First-principles data

Compound  System  Theory  Remark  Result
bilayer of WSiGeN4 (N-Ge-N-W-N-Si-N from the bottom) on MoSi2N4 in AbBcBbA CaAbAaC stacking  site letters run upward, cations lowercase and anions uppercase, layers constrained to equal in-plane lattice constants  optB86b-vdW  not checked against measurements  relative stacking energy (reference: AbBcBbA BcCaCcB) 4.76 meV per unit cell; distance from the top atomic plane of the lower layer to the bottom atomic plane of the upper layer 2.951 Å; electrostatic potential offset between vacuum plateaus (top minus bottom) 454.8 mV; interlayer shear phonon frequency with the layers treated as rigid 15.3 cm-1; rigid-layer LBM frequency 29.2 cm-1
a parallel bilayer of WGe2N4 in AbBcBbA AbBcBbA stacking  sites lettered from the bottom, anions in capitals  r²SCAN+rVV10  not checked against measurements  relative stacking energy (reference: AbBcBbA BcCaCcB) 83.62 meV per unit cell; distance from the top atomic plane of the lower layer to the bottom atomic plane of the upper layer 3.453 Å